Simulation summary

Compound & Theory & Remark & Breaking Sc-Br bond distance at the TS [angstrom] & d_TS(Br-Al), forming bond [angstrom] & ν_imag of the transition state (magnitude, slab frozen) [cm-1] & net Bader charge of the adsorbate at the transition state [e] & E_ZPE(TS) − E_ZPE(IS) [eV] \\
\hline
surface reaction ScBr3* + AlI2* ⟶ AlBrI2* + ScBr2* on the Al/Sc-terminated Al3Sc(111) slab & rev-vdW-DF2 & the barrier may be too low, as DFT didn't follow the whole path & 3.23 & 2.60 & 32 & -0.98 & -0.01 \\